Computed values

4H-silicon carbide, complex of C on the Si site and a Ti atom occupying a Si lattice site, 4H polytype, charge -1, spin 1/2, on the quasi-cubic site of Si and the quasi-cubic site of Si, about C1 symmetry, nucleus: Ti with 4 C at 2.05 to 2.10 Å, part of the defect and with the most spin
functional: r²SCAN on HSE06 geometries
net spin on the atom (in its Voronoi cell): 0.659 electrons

ordered Hf0.5Zr0.5O2 in Pc, Rh atom occupying a Hf lattice site, polar orthorhombic phase, Hf and Zr in alternate (001) planes, charge 0, spin 1/2, about C1 symmetry, nucleus: Zr with 7 O at 2.08 to 2.30 Å, 3.65 Å from the atom with the most spin
functional: HSE
net spin on the atom (in its Voronoi cell): 0.003 electrons
net s spin on the atom (in its PAW sphere): 0.001 electrons
net p spin on the atom (in its PAW sphere): 0.001 electrons
net d spin on the atom (in its PAW sphere): 0.001 electrons

monoclinic zirconia, W atom occupying a Zr lattice site, charge +1, spin 1/2, about C1 symmetry, nucleus: W with 7 O at 1.91 to 2.24 Å, part of the defect and with the most spin
functional: HSE
net spin on the atom (in its Voronoi cell): 0.760 electrons
net s spin on the atom (in its PAW sphere): 0.042 electrons
net p spin on the atom (in its PAW sphere): 0.003 electrons
net d spin on the atom (in its PAW sphere): 0.737 electrons

monoclinic hafnium oxide in P2_1/c, complex of a Ba atom occupying a Hf lattice site and a Nb atom occupying a Hf lattice site, charge -2, spin 1/2, about C1 symmetry, nucleus: Nb with 7 O at 1.92 to 2.38 Å, part of the defect and with the most spin
functional: DD-PBE0 on HSE06 geometries
net spin on the atom (in its Voronoi cell): 0.749 electrons

bixbyite yttrium oxide, Sb atom occupying an Y lattice site, charge -3, spin 1/2, on the Y site with 6 O at a mean 2.28 Å, about C2 symmetry, nucleus: Sb with 2 O at 2.15 to 2.16 Å, part of the defect and with the most spin
functional: r²SCAN on HSE06 geometries
remark: this charge is never the stable one
net spin on the atom (in its Voronoi cell): 0.502 electrons

zinc-blende GaP in F-43m, Si on Ga's site next to interstitial H, charge +1, spin 1/2, about C3v symmetry, nucleus: Ga with 4 P at 2.34 to 2.37 Å, 6.49 Å from the atom with the most spin, mean of 3 alike
functional: HSE
remark: this charge is never the stable one
net spin on the atom (in its Voronoi cell): 0.013 electrons
net s spin on the atom (in its PAW sphere): 0.003 electrons
net p spin on the atom (in its PAW sphere): 0.006 electrons
net d spin on the atom (in its PAW sphere): 0.003 electrons

rock-salt magnesium oxide, Fe atom occupying a Mg lattice site, charge +2, spin 2, about D4h symmetry, nucleus: Fe with 6 O at 1.90 to 2.09 Å, part of the defect and with the most spin
functional: DD-PBE0 on HSE06 geometries
net spin on the atom (in its Voronoi cell): 3.761 electrons

diamond cubic Si in Fd-3m, As on Si's site next to S on Si's site, charge 0, spin 1/2, about Cs symmetry, nucleus: Si with 4 Si at 2.35 to 2.36 Å, 3.84 Å from the atom with the most spin, mean of 2 alike
functional: DD-PBE0 on HSE06 geometries
remark: the cell is far too small for this state
net spin on the atom (in its Voronoi cell): 0.009 electrons